Simulation summary

## PbCrO(BO3) [Pnma], (101) surface, ending in O over B, Pb, 2 O, Pb and O
r²SCAN+U results
specific surface energy: 1.00 J m⁻²

## Ni2Pt3Zn [P4/mmm], (103) surface, ending in Ni2Pt3Zn over Ni2Pt3Zn
r²SCAN results
specific surface energy: 1.63 J m⁻²